Simulation summary

According to PBEsol, Au1 In1 Li1 Sn1 (space group #216) (remark: without LO-TO splitting) has a highest phonon wavenumber at q = 0 (without LO–TO splitting) of 230 1/cm.
According to PBEsol, wurtzite MgTe (space group P63mc) (-4.5% biaxial strain in the (0001) plane) (remark: without LO-TO splitting) has a highest phonon wavenumber at q = 0 (without LO–TO splitting) of 288 1/cm.